gaseous SiF3(NH2), name: aminotrifluorosilane | G0W0@ωB97X-D3(BJ)//ωB97X-D3(BJ) (remark: not checked against measurements) | negative of the energy of occupied level 9 relative to vacuum, counted from the highest, degenerate levels grouped 20.4 eV | negative of the energy of occupied level 10 relative to vacuum, counted from the highest, degenerate levels grouped 28.2 eV | negative of the energy of occupied level 11 relative to vacuum, counted from the highest, degenerate levels grouped 37.7 eV | negative of the energy of occupied level 12 relative to vacuum, counted from the highest, degenerate levels grouped 38.5 eV